{"formula": "clean (100) surface of Si0.5Ge0.5 with p(2×2) ordering of buckled dimers", "case": "reaction SiH3Me → SiH2Me* + H* (SiH3Me = methylsilane), slab cell with a surface area of 1.22 nm²", "xc": "r²SCAN+rVV10", "remark": "this method missed its lab check on barriers; a lower path may exist; one random arrangement of the alloy", "activation barrier (from the adsorbed state) [eV]": 0.44, "transition-state energy (relative to the separated reactants) [eV]": -0.18}
{"formula": "single Ni atom on freestanding 1H-phase MoS2 monolayer with both S atoms removed from each of two neighbouring columns", "xc": "HSE06+rVV10 on r²SCAN+rVV10 geometries", "remark": "the same calculation in r2SCAN+rVV10 missed its lab check", "binding energy (at its deepest site, against the free atom, positive if bound) [eV]": 3.48, "energy relative to the free atom (at the transition state for passing through) [eV]": -1.89, "energy relative to an adatom on the pristine sheet (at its deepest site) [eV]": -1.17, "energy relative to an adatom on the pristine sheet (at the transition state for passing through) [eV]": 0.42}
{"formula": "amorphous indium gallium oxide with an atomic In:Ga ratio of 2:1", "case": "O atom (bonded to 3 In and 1 Ga; 2.69 Å from the defect) at an O vacancy (charge +2; the missing O was bonded to 1 In and 2 Ga; nearest metals Ga at 2.3 Å, Ga at 2.4 Å, In at 2.4 Å, Ga at 3.1 Å and Ga at 3.1 Å)", "xc": "HSE06 on r²SCAN geometries", "remark": "such values missed their lab check; a learned potential made the glass; the structure isn't a minimum in HSE06; includes a lasting rearrangement of the glass; the sign means little, as η is near 1", "quadrupole coupling C_Q of ¹⁷O [MHz]": 3.25}
{"formula": "N on O's site in amorphous InGaZnO4 of low density (5.53 g/cm³)", "case": "at an O site originally bonded to Zn at 1.98 Å, In at 2.15 Å, In at 2.40 Å, In at 2.40 Å", "xc": "hybrid DFT (HSE06)", "remark": "a learned potential made the glass; not checked against measurements, and a related check on crystals missed; one site in one model", "transition level above valence band (+1/-1) [eV]": 2.21}
{"formula": "loss of one H atom from adsorbed CH3 to the Al/Rh-terminated RhAl(110) surface, leaving CH2* and H*", "xc": "harmonic transition-state theory on r²SCAN+rVV10//rev-vdW-DF2", "remark": "the same calculation in rev-vdW-DF2 missed its lab check on barriers", "log10 of the forward rate constant in s⁻¹ (200 °C)": 6.5, "log10 of the forward rate constant in s⁻¹ (300 °C)": 7.6, "log10 of the forward rate constant in s⁻¹ (400 °C)": 8.4, "log10 of the backward rate constant in s⁻¹ (300 °C, per site at unit coverages)": 9.4}
{"formula": "β-Si3N4(0001) with 6.0 NH2 and 6.0 NH per nm²", "case": "reaction N-H* + SiMe3(NC4H8) → N-SiMe3* + pyrrolidine (first ligand exchange), 1.50 nm² cell", "xc": "ωB97M-V//r²SCAN+rVV10", "remark": "r2SCAN+rVV10 missed its lab check on barriers", "activation barrier (from the adsorbed state) [eV]": 1.71, "transition-state energy (relative to the separated reactants) [eV]": 1.01, "reverse barrier (from the adsorbed products) [eV]": 1.76, "overall barrier (largest rise from any state to a later one, desorption included) [eV]": 1.71}
{"formula": "wurtzite-type GaN with gadolinium substituted on 16.7% of the cation sites", "case": "(0001) film, εxx = εyy = 0%, single SQS cell (Ga40Gd8N48)", "xc": "r²SCAN+rVV10", "remark": "not checked against measurements", "static permittivity perpendicular to c (at fixed strain)": 10.85, "static permittivity along c (at fixed strain)": 12.64}
{"formula": "gas-phase dissociative electron attachment e⁻ + Cu(vtms) → Cu⁻ + SiMe3(vinyl)", "case": "vtms: vinyltrimethylsilane", "xc": "ωB97M-V//ωB97X-D3(BJ)", "remark": "not checked against measurements", "thermochemical threshold energy at 0 K [eV]": -0.72}
{"formula": "reaction Ni(CH3CH(CH2)CH3)(tmeda)Cl* → Ni(tmeda)Cl* + CH3CH(CH2)CH3* on Al/Ni-terminated NiAl(110)", "case": "tmeda: tetramethylethylenediamine", "xc": "harmonic transition-state theory on RPBE//rev-vdW-DF2", "log10 of the forward rate constant in s⁻¹ (200 °C)": -1.8, "log10 of the forward rate constant in s⁻¹ (300 °C)": 0.8, "log10 of the forward rate constant in s⁻¹ (400 °C)": 2.7, "log10 of the backward rate constant in s⁻¹ (300 °C, per site at unit coverages)": -3.3}
{"formula": "oxygen vacancy near the a-ZrO2/a-Al2O3 interface", "case": "1.7 Å deep in the a-ZrO2 layer measured from interface 2, bonded to 1 Al and 2 Zr", "xc": "hybrid DFT (HSE06)", "remark": "one site in one model", "net spin moment (charge state +2) [μB]": 0.00, "shortest distance across the vacancy, Al-Zr (charge state +2) [Å]": 3.39}
{"formula": "Mo adatom on free-standing 1L 1H-MoTe2 with one top-face Te atom exchanged for O", "case": "transition state for permeation through the layer", "xc": "r²SCAN+rVV10", "deformation energy of the sheet [eV]": 1.97}
{"formula": "silicon", "sg": "Fd-3m", "case": "primary knock-on silicon atom, PKA coordinated by 4 Si, 144-atom supercell, 0 K, recoil direction [-1 0.19 0], 47° from the direction to a bonded neighbor, impact parameter 1.5 Å with the Si atom 4.3 Å ahead", "xc": "r²SCAN molecular dynamics", "farthest excursion of the struck atom (after a recoil of 22.6 eV) [Å]": 5.66, "farthest excursion of the struck atom (after a recoil of 24.8 eV) [Å]": 5.65}
{"formula": "monoclinic (P21/c) Hf0.5Zr0.5O2 with La on 3.12% of the cation sites, Sc on 3.12% of the cation sites and compensating vacancies on 1.56% of the O sites", "case": "stress-free, one quasi-random Hf15Zr15LaScO63 cell", "xc": "DFT (PBEsol)", "remark": "not checked against measurements", "mean optical permittivity": 5.10}
{"formula": "hydroxylated monoclinic ZrO2(-111), with 4.5 bridging OH per nm²", "case": "reaction HfI4 → HfI3* + I*, 1.33 nm² cell", "xc": "r²SCAN+rVV10", "length of the new Hf-O bond in the product [Å]": 2.04, "length of the new I-Zr bond in the product [Å]": 2.95}
{"formula": "SiOCH model surface of methylated a-SiO2 (2.8 Si-CH3/nm², 1.4 OH/nm²)", "case": "reaction OH* + BuNH2 → C4H10N* + H2O (BuNH2 = butylamine), 1.45 nm² periodic slab, gas held at 10 Pa", "xc": "transition-state theory on ωB97M-V//r²SCAN+rVV10", "remark": "r2SCAN+rVV10 missed its lab check on sticking probabilities; one patch of a glass that a learned potential made; the slab may have a lower form", "Arrhenius activation energy of the reaction from the adsorbed state (250 °C) [eV]": 1.49, "log10 of the rate constant of the reaction from the adsorbed state in s⁻¹ (250 °C)": -1.9, "log10 of the reverse rate constant in s⁻¹ (250 °C)": 3.6, "log10 of the reaction probability per collision (250 °C)": -10.8}
{"formula": "Al", "sg": "Fm-3m", "case": "V on Al's site at the top of the slip by 1/6[11-2] on (111)", "xc": "PBEsol on r²SCAN geometries", "remark": "not checked against measurements; this method finds another magnetic state", "segregation energy (on the site nearest the fault plane, negative if bound) [eV]": 0.149, "segregation energy (on the lowest site near the fault, negative if bound) [eV]": 0.010}
{"formula": "the reaction CH3CHCH2* → CH3CHCH* + H* on Si-terminated PtSi(011) (axes b < a < c)", "xc": "r²SCAN+rVV10//rev-vdW-DF2", "remark": "the same calculation in rev-vdW-DF2 missed its lab check", "activation barrier from the adsorbed reactant [eV]": 1.70, "energy of the transition state relative to the gas-phase reactant [eV]": -0.35}
{"formula": "substrate-free HfO2 film 16 cation layers thick, cut parallel to the (-101) plane of the monoclinic P21/c crystal", "case": "clean surface", "xc": "r²SCAN+rVV10", "remark": "not checked against measurements", "effective coordination number in cation layer 7 (counted from the surface, mean of both faces)": 6.8, "effective coordination number in cation layer 8 (counted from the surface, mean of both faces)": 6.8}
{"formula": "isolated Ne⁰–Re⁰ atom pair", "case": "lowest electronic state found, relative to the separated-atom limit", "xc": "scalar-relativistic LDA", "remark": "not checked against measurements; lacks spin-orbit coupling, which matters here", "interaction energy (2.6 Å apart) [eV]": 0.131, "interaction energy (2.8 Å apart) [eV]": 0.038, "interaction energy (3 Å apart) [eV]": -0.006, "interaction energy (3.25 Å apart) [eV]": -0.027}
{"formula": "isolated Li⁰–Tc⁰ atom pair", "case": "lowest electronic state found, relative to the separated-atom limit", "xc": "scalar-relativistic LDA", "remark": "not checked against measurements", "interaction energy (0.35 Å apart) [eV]": 794.5, "interaction energy (0.4 Å apart) [eV]": 562.2, "interaction energy (0.45 Å apart) [eV]": 404.4, "interaction energy (0.5 Å apart) [eV]": 296.3, "interaction energy (0.6 Å apart) [eV]": 167.7, "interaction energy (0.7 Å apart) [eV]": 100.0}
{"formula": "H3PO4-mediated Y–O bond scission in the Y2O3 model cluster Y(OH)F(H2O)-OY(OH)2(H2O) in water", "case": "3 addl. explicit H2O, 1 M etchant, alt. path (not lowest found), ligand association at the metal first", "xc": "ωB97M-V/C-PCM//B3LYP-D4", "remark": "this method missed its lab check; rough, as a constrained structure stands in for a saddle; the metal has fewer neighbors than in many solids, so may react far more easily than its film; the metal may hold too few waters; ωB97M-V's barriers on metals are below measured ones; forms with a further bridge, which can be much lower, were left out", "Gibbs energy barrier at 25 °C (largest rise from the reactants or any minimum reached first) [kJ/mol]": 29.0}
{"formula": "Ge_Mo in MoSi2(110) (tetragonal, Mo/Si termination, site depth 0.1 Å)", "xc": "r²SCAN+rVV10 on rescaled rev-vdW-DF2 geometries", "remark": "the same calculation in rev-vdW-DF2 missed its lab check on pure metals", "substitution energy (Ge taken from solid Ge, Mo returned to solid Mo) [eV]": 1.94, "segregation energy (from the like site 4.6 Å deep, negative if this site is favored) [eV]": -3.56}
{"formula": "gas-phase reaction NiI → Ni + I", "xc": "a collision-limit estimate on r²SCAN-D4//PBE0-D3(BJ)", "remark": "not checked against measurements; spin-orbit coupling is treated only roughly; a ground state's spin is unsure", "log10 of an upper bound on the high-pressure rate constant in s⁻¹ (200 °C)": -14.7, "log10 of an upper bound on the high-pressure rate constant in s⁻¹ (300 °C)": -9.6, "log10 of an upper bound on the high-pressure rate constant in s⁻¹ (400 °C)": -6.0}
{"formula": "adsorbed Al(N(CH3)2)F2 on the mixed Al–Ir-terminated (110) facet of IrAl", "xc": "rev-vdW-DF2", "zero-point energy change on adsorption [eV]": 0.03, "net Bader charge on the adsorbate [e]": -0.27, "work function change on adsorption (one adsorbate per 1.02 nm²) [eV]": -0.02, "highest harmonic wavenumber of the adsorbate [cm-1]": 2999}